Simulation summary

CaMn2SnO6 in R3 by r2SCAN+U -> maximum local magnetic moment 4.07 μ_B, magnetization 0.80 T, energetic preference for ferromagnetism over the lowest-lying alternative ordering 31 meV per magnetic atom
orthorhombic ScHf$_{5}$Si$_{4}$ in Amm2, #38 by DFT (r2SCAN) -> E$_{form}$ -0.81 eV per atom
orthorhombic Ba$_{3}$(CO$_{3}$)Cl$_{4}$ in Pnma, #62 by Boltzmann equation in r2SCAN -> ratio of coherence conductivity κ$_{c}$ to total lattice thermal conductivity κ$_{L}$ at 300 K (BTE with the r2SCAN functional) 38.01 %, ratio of maximum to minimum directional lattice thermal conductivity at 300 K from the Boltzmann transport equation with the r2SCAN functional 1.63, lowest principal lattice thermal conductivity at 300 K from the phonon Boltzmann equation with r2SCAN force constants 0.49 W m-1 K-1, average relative linewidth ⟨Γ/ω⟩ at 300 K from the r2SCAN phonon Boltzmann equation 4.96 %, isotropic average of the lattice thermal conductivity tensor at 300 K (Boltzmann transport, r2SCAN meta-GGA) 0.66 W m-1 K-1
Rb2CeO3 in C2/m by DFT (r2SCAN) -> E$_{form}$ -2.56 eV per atom
hexagonal ScAlO$_{3}$ (11$\bar{2}$0) in P6$_{3}$cm, #185 by DFT (r2SCAN) -> IP 6.51 eV
monoclinic LiCoPO$_{4}$ in Cc, #9 by r2SCAN+U (remark: without LO-TO splitting) -> maximum zone-center phonon frequency (no LO-TO splitting) 1089 cm^-1
gamma-MoC by r2SCAN+rVV10 -> modulus of rigidity 258 GPa, Young's modulus 628 GPa
Mg2Ni2Sn in P-3m1 by G₀W₀@r2SCAN -> excited-electron lifetime at 2 eV from one-shot GW 5.7 fs, single-shot GW inelastic MFP of excited electrons at 2 eV 5.2 nm, single-shot GW inelastic MFP of excited electrons at 5 eV 2.04 nm, inelastic lifetime τ of 2 eV holes in the G0W0 approximation 2.7 fs, hole λ$_{inel}$ (2 eV, G₀W₀) 0.3 nm
monoclinic HfV$_{2}$O$_{6}$ in C2/m, #12 by r2SCAN+U (remark: without scattering by spins) -> κ$_{L}$ along a at 300 K (BTE, r2SCAN+U) 5.32 W m-1 K-1, b-axis κ$_{L}$ at 300 K from the phonon BTE with r2SCAN+U 8.85 W m-1 K-1, phonon thermal conductivity in the c direction at 300 K from the BTE with r2SCAN+U force constants 7.16 W m-1 K-1, r2SCAN+U Boltzmann-transport lattice thermal conductivity κ$_{l}$ along the highest-κ direction at 300 K 8.85 W m-1 K-1, directionally averaged isotopically pure lattice thermal conductivity κ$_{lat}$ at 300 K from the Boltzmann transport equation with r²SCAN+U 7.03 W m-1 K-1
Ag2HgSnTe2S2(100) surface in No. 5 by DFT (r2SCAN) (remark: may be polar) -> γ$_{surf}$ 0.58 J m⁻²
orthorhombic Ba$_{2}$SmInSe$_{5}$ in Cmc2$_{1}$, #36 by r2SCAN, of the electrons alone, at long wavelengths -> optical birefringence 0.099, refractive index 2.491
orthorhombic Sr$_{3}$VO$_{6}$ in Cmc2$_{1}$, #36 by hybrid DFT (HSE06) -> calculated minimum vertical gap between the valence and conduction bands 2.32 eV, calculated SOC-corrected band gap 2.32 eV